Within HSE06 (partly with r2SCAN force constants) + T-matrix and Boltzmann transport, S on C's site in 4H-SiC (space group P63mc) (4H polytype, hexagonal (h) C site, neutral, 1e20 defects/cm³) (remark: the same calculation in r2SCAN missed its lab check; from a small supercell, whose images affect the defect strongly) is found to have a mean defect scattering rate of 2 THz phonons of 0.15 ns⁻¹, a mean defect scattering rate of 3 THz phonons of 0.89 ns⁻¹, a mean defect scattering rate of 4 THz phonons of 3.4 ns⁻¹, a mean defect scattering rate of 6 THz phonons of 40 ns⁻¹, a mean defect scattering rate of 8 THz phonons of 170 ns⁻¹ and a mean defect scattering rate of 12 THz phonons of 97 ns⁻¹. Cobalt on the indium site in bixbyite In$_2$O$_3$ (space group Ia$\bar{3}$, no. 206) (In(S$_6$) site, charge q = 0, n$_{def}$ = 1e20 cm⁻³) was studied in PBEsol (partly with r2SCAN force constants) + T-matrix and Boltzmann transport (remark: the same calculation in r2SCAN missed its lab check), where its mean defect scattering rate of 0.5 THz phonons equals 0.016 ns⁻¹, its mean defect scattering rate of 1 THz phonons equals 0.22 ns⁻¹, its mean defect scattering rate of 1.5 THz phonons equals 1.0 ns⁻¹, its mean defect scattering rate of 2 THz phonons equals 3.4 ns⁻¹, its mean defect scattering rate of 3 THz phonons equals 30 ns⁻¹ and its mean defect scattering rate of 4 THz phonons equals 41 ns⁻¹. Within HSE06 (partly with r2SCAN force constants) + T-matrix and Boltzmann transport, Ti on Al's site in zinc-blende AlAs (space group F-43m) (charge +1, no free-carrier scattering, 1e20 defects/cm³) (remark: the same calculation in r2SCAN missed its lab check on dopants that give free carriers; the defect's scattering is probably a little low) is found to have a mean defect scattering rate of 0.5 THz phonons of 0.030 ns⁻¹, a mean defect scattering rate of 1 THz phonons of 0.53 ns⁻¹, a mean defect scattering rate of 1.5 THz phonons of 3.3 ns⁻¹, a mean defect scattering rate of 2 THz phonons of 15 ns⁻¹, a mean defect scattering rate of 3 THz phonons of 59 ns⁻¹ and a mean defect scattering rate of 4 THz phonons of 50 ns⁻¹. A zinc substitutional in C (space group Fd$\bar{3}$m, no. 227) (charge -2, defect conc. 1E20 cm-3, w/o free-carrier scattering) was studied in r2SCAN + T-matrix and Boltzmann transport (remark: this method missed its lab check on dopants that give free carriers), where its mean defect scattering rate of 4 THz phonons equals 1.6 ns⁻¹, its mean defect scattering rate of 6 THz phonons equals 23 ns⁻¹, its mean defect scattering rate of 8 THz phonons equals 720 ns⁻¹, its mean defect scattering rate of 12 THz phonons equals 78 ns⁻¹, its mean defect scattering rate of 16 THz phonons equals 120 ns⁻¹ and its mean defect scattering rate of 24 THz phonons equals 110 ns⁻¹.